DFT results

At the LDA level, Cu4InGa3O8 [No. 12] (+1.6% biaxial strain parallel to (001)) shows a longest distance from Cu to its first shell of neighbours of 1.832 Å and a strain normal to the (001) plane of -1.736 %.
According to r²SCAN, Cu5NiSn2 [No. 25] (-1.2% axial strain in the [001] direction) has a longest distance from Cu to its first shell of neighbours of 2.915 Å and a mean transverse strain of 0.428 %.
According to GGA-PBEsol, Ag2CuSn [No. 11] (+0.5% axial strain in the [001] direction) has a longest distance from Cu to its first shell of neighbours of 3.041 Å and a mean transverse strain of -0.205 %.
At the GGA-PBEsol level, Ag3AuCu2Sn2 [No. 38] (-0.75% biaxial strain parallel to (001)) shows a longest distance from Cu to its first shell of neighbours of 3.218 Å and a strain normal to the (001) plane of 1.149 %.